r2SCAN+D3(BJ) gives the (0001) surface plane of hexagonal close-packed lutetium (8.0 Å film) an average DOS within approximately ±0.2 eV of the Fermi level of 2.190 states/eV per atom. DFT-LDA predicts that the (110) surface of zinc-blende GaAs (F-43m) (10.0 Å film) has a theoretical electronic band gap of 0.8 eV. In the lab, bulk GaAs (F-43m) shows a band gap of 1.43 eV (bulk). rev-vdW-DF2 predicts that Hf1 Pt1 Se4 (P-3m1, no. 164) has a lattice parameter a of 3.736 angstrom and a unit-cell edge length c of 11.52 angstrom. DFT-LDA gives indium incorporated on the tin sublattice (In_Sn) (next to 4 S and 2 Te) in S3 Sn2 Te1 (Ima2, no. 46) (1 in 8) (remark: doubtful: it includes the strain energy of another functional's geometry) a substitutional energy of -0.3 eV. r2SCAN meta-GGA gives a neutral H interstitial in Sn2GeSi3N8 (Pm) (28-atom cell) a theoretical largest energy gap near the Fermi level of 0.649 eV and a theoretical electronic gap between occupied and empty levels of 0.282 eV. DFT (PBEsol) predicts that the (10-10) surface plane of Cu1 Nb1 (P63/mmc, no. 194) (6.9 Å film) has an average DOS within approximately ±0.2 eV of the Fermi level of 0.561 states/eV per atom. DFT-LDA gives the (010) surface plane of O4 Si1 Sn1 (Cmmm, no. 65) (12.8 Å film) an electron affinity of 5.9 eV. vdW-DF-cx predicts that a 2D sheet of Ag1 F6 Si1 (P-1, no. 2) (1 layer) has a WF of 8.7 eV. DFT (PBEsol) gives Ge5 Si2 Sn3 (R3m, no. 160) an average DOS within approximately ±0.4 eV of the Fermi level of 0.065 states/eV per atom. DFT (PBE) predicts that the (100) surface plane of theta-alumina (11.6 Å film) has a VBM depth below vacuum of 6.9 eV. DFT (PBE) gives a neutral Si-on-Ge antisite in Ti2SiGe (C2/m) (under +2.4% of biaxial strain in the (001) plane (on the ordered crystal's own axes), 36-atom cell) a mean outward NN displacement Δr around the defect of -0.047 angstrom and a maximum change in position of a host atom of 0.366 angstrom. rev-vdW-DF2 gives the (110) surface of zinc-blende BP (F-43m) (11.2 Å film) a VBM depth below vacuum of 5.7 eV. DFT (PBEsol) predicts that the (110) surface plane of Co3 Fe2 Ga1 (P4/mmm, no. 123) (4.0 Å film) has a theoretical electronic band gap of 0.0 eV. DFT-LDA gives the (11-20) surface plane of C1 Si1 Sn2 (R3m, no. 160) (5.8 Å film) an avg. NN distance r_NN of 2.093 angstrom, a film thickness t from the outermost nuclear positions of 4.942 angstrom and a minimum distance between any two atoms of 1.754 angstrom. DFT (PBE) predicts that the (111) surface of alpha-AuTi3 (Pm-3m) (7.0 Å film) has an average DOS within approximately ±0.2 eV of the Fermi level of 1.602 states/eV per atom. MACE-MPA-0 (machine-learned potential) gives C2 Ti1 Zr1 (Pmmn, no. 59) a cell volume per atom of 12 A^3/atom.